Simulation summary

With DFT (r2SCAN), we obtain for ScRu$_6$P$_4$ (P$\bar{6}$m2) (structure optimized with r2SCAN) a ⟨v$_F$⟩ of 3.87 ×10⁵ m/s.
With r2SCAN+SOC, we obtain for LuRh$_3$C (Pm$\bar{3}$m) (structure optimized with r2SCAN) a ⟨v$_F$⟩ of 4.80 ×10⁵ m/s.
With DFT (PBEsol), we obtain for BaRh$_2$P$_2$ (I4/mmm) (structure optimized with r2SCAN) a ⟨v$_F$⟩ of 4.86 ×10⁵ m/s.
With r2SCAN+SOC, we obtain for half-Heusler NiZnSb (structure optimized with r2SCAN) a ⟨v$_F$⟩ of 9.01 ×10⁵ m/s.
With r2SCAN+SOC, we obtain for MgIn$_3$ (Pm$\bar{3}$m) (structure optimized with r2SCAN) a ⟨v$_F$⟩ of 15.0 ×10⁵ m/s.
Calculations on γ-TiAl (P4/mmm) (r2SCAN structure) with DFT (PBEsol) yield a ⟨v$_F$⟩ of 4.24 ×10⁵ m/s.
With DFT (r2SCAN), we obtain for Y$_5$Si$_3$C (P6$_3$/mcm) (structure optimized with r2SCAN) a ⟨v$_F$⟩ of 2.30 ×10⁵ m/s.
Calculations on Ni2ZrSn (Fm-3m) (r2SCAN structure) with DFT (PBEsol) yield a ⟨v$_F$⟩ of 4.25 ×10⁵ m/s.
With LAK, we obtain for Y$_2$MgCu$_2$ (P4/mbm) (structure optimized with r2SCAN) a ⟨v$_F$⟩ of 4.05 ×10⁵ m/s.
Calculations on CaRh2P2 (I4/mmm) (r2SCAN structure) with DFT (PBEsol) yield a ⟨v$_F$⟩ of 3.64 ×10⁵ m/s.
Calculations on Rb$_2$Zn$_5$Sb$_4$ (Cmcm) (at the r2SCAN equilibrium geometry, lattice constants ordered b < a < c) with DFT (PBEsol) (remark: without dispersion, so weakly bound layers or chains may lie too far apart; its Fermi surface is small, so slight doping could change this greatly; it has a gap, or nearly one, in some functional, so may be no metal) yield a ⟨v$_F$⟩ of 4.96 ×10⁵ m/s.
Calculations on rock-salt tin arsenide (Fm$\bar{3}$m) (structure optimized with r2SCAN) with LAK yield a ⟨v$_F$⟩ of 15.2 ×10⁵ m/s.
With hybrid DFT (HSE06), we obtain for Nb3Al2N (P4132) (r2SCAN structure) a ⟨v$_F$⟩ of 3.04 ×10⁵ m/s.
Calculations on Ni3CdN (Pm-3m) (r2SCAN structure) with DFT (r2SCAN) yield a ⟨v$_F$⟩ of 3.51 ×10⁵ m/s.
Calculations on Ru7B3 (P63mc) (r2SCAN structure) with r2SCAN+SOC yield a ⟨v$_F$⟩ of 2.05 ×10⁵ m/s.
Calculations on Pt9Cu3B5 (P-62m) (r2SCAN structure) with DFT (PBEsol) yield a ⟨v$_F$⟩ of 4.61 ×10⁵ m/s.
With hybrid DFT (HSE06), we obtain for NaGe6As6 (C2/m) (r2SCAN structure, axes b < c < a) a ⟨v$_F$⟩ of 5.05 ×10⁵ m/s.
With LAK, we obtain for Chevrel-phase Mo$_3$S$_4$ (structure optimized with r2SCAN) a ⟨v$_F$⟩ of 2.01 ×10⁵ m/s.
With DFT (r2SCAN), we obtain for YGaI (P$\bar{3}$m1) (structure optimized with r2SCAN) (remark: without dispersion, so weakly bound layers or chains may lie too far apart) a ⟨v$_F$⟩ of 2.71 ×10⁵ m/s.
Calculations on BaAg (Pnma) (relaxed using the r2SCAN functional, b the shortest axis and a the longest) with LAK yield a ⟨v$_F$⟩ of 3.80 ×10⁵ m/s.
Calculations on YPdGe (Imm2) (r²SCAN geometry, a < c < b setting) with DFT (PBEsol) yield a ⟨v$_F$⟩ of 4.54 ×10⁵ m/s.
With DFT (PBEsol), we obtain for HfRuSi (Ima2) (crystal structure from r2SCAN, cell edges c, a, b in order of increasing length) a ⟨v$_F$⟩ of 3.54 ×10⁵ m/s.
Calculations on LaIr$_2$B$_2$C (I4/mmm) (structure optimized with r2SCAN) with r2SCAN+SOC yield a ⟨v$_F$⟩ of 5.56 ×10⁵ m/s.
Calculations on LaNi$_2$Al$_3$ (Cmcm) (r²SCAN geometry, cell setting with c < b < a) with LAK yield a ⟨v$_F$⟩ of 4.57 ×10⁵ m/s.
With LAK, we obtain for EuGe2-type CaSi2 (P-3m1) (r2SCAN structure) a ⟨v$_F$⟩ of 6.86 ×10⁵ m/s.
With DFT (r2SCAN), we obtain for CaZn$_2$Si$_2$ (I4/mmm) (structure optimized with r2SCAN) a ⟨v$_F$⟩ of 9.24 ×10⁵ m/s.
Calculations on SrGa$_2$ (strontium digallide) (P6/mmm) (structure optimized with r2SCAN) with hybrid DFT (HSE06) yield a ⟨v$_F$⟩ of 7.16 ×10⁵ m/s.
Calculations on LaRh$_3$ (P6$_3$/mmc) (structure optimized with r2SCAN) with hybrid DFT (HSE06) yield a ⟨v$_F$⟩ of 4.89 ×10⁵ m/s.
With DFT (r2SCAN), we obtain for ZrGeTe (P4/nmm) (structure optimized with r2SCAN) a ⟨v$_F$⟩ of 7.56 ×10⁵ m/s.
Calculations on Sc$_2$Pd (Fd$\bar{3}$m) (structure optimized with r2SCAN) with hybrid DFT (HSE06) (remark: it has a gap, or nearly one, in some functional, so may be no metal) yield a ⟨v$_F$⟩ of 1.82 ×10⁵ m/s.
Calculations on hexagonal Laves phase ReBe$_2$ (structure optimized with r2SCAN) with LAK yield a ⟨v$_F$⟩ of 6.69 ×10⁵ m/s.
Calculations on CaGe (Cmcm) (crystal structure from r2SCAN, cell edges c, a, b in order of increasing length) with DFT (PBEsol) yield a ⟨v$_F$⟩ of 5.10 ×10⁵ m/s.